Simulation summary

Formula	Symmetry	Method	Remark	Magnetic moment [μB/atom]
Zn3FeN3	Pm	DFT-r2SCAN	-	0.0
Rb3LaI2Br4	R-3m	HSEsol	-	0.0
boric oxide (B2O3)	I-42d	DFT-PBE	-	0.0
LiScSe2	P42/mmc	r2SCAN+D4	-	0.0
CaMnF6	R-3	r2SCAN+U	-	0.4
IrTeO6	R-3	DFT-r2SCAN	-	0.0
HfNBr	Pmmn	DFT-r2SCAN	-	0.0
CaLaSn	P6_3/mmc	DFT-r2SCAN	-	0.0
Sc2Zr3N6	C2/m	DFT-r2SCAN	-	0.0
KBi2CuS4	Cmc2_1	DFT-PBE	-	0.0
NbW8Mn	R3m	DFT-r2SCAN	-	0.0
KTbS2	R-3m	r2SCAN+rVV10	4f moments left out	0.0
NiVF4	I-4m2	r2SCAN+U	-	0.0
LiCoH3	Pm-3m	DFT-r2SCAN	-	0.2
ScIr4InAs	P4/mmm	DFT-r2SCAN	-	0.0
Nb5B12	P6/mmm	DFT-PBE	-	0.0